1. H2CdSnO4 (space group Pm): PBEsol average Sn-site bond length (6 nearest neighbors) 2.101 Å
2. ordered SnSe0.5Te1.5 (space group Pm): r2SCAN average Sn-site bond length (6 nearest neighbors) 3.062 Å
3. HfSn2GeO8 (space group Cm): PBE average Sn-site bond length (6 nearest neighbors) 2.083 Å
4. SnPtS4 (space group P2/m): PBE+D3(BJ) average Sn-site bond length (6 nearest neighbors) 2.570 Å
5. HfSnO4 (space group P21/c): PBEsol average Sn-site bond length (6 nearest neighbors) 2.076 Å
6. SnWS4 (space group Cm): PBE+D3(BJ) average Sn-site bond length (6 nearest neighbors) 2.669 Å
7. HfSnTi2O8 (space group P2): PBE average Sn-site bond length (6 nearest neighbors) 2.077 Å
8. Sn5SbAs6 (space group Cm): PBE average Sn-site bond length (6 nearest neighbors) 3.080 Å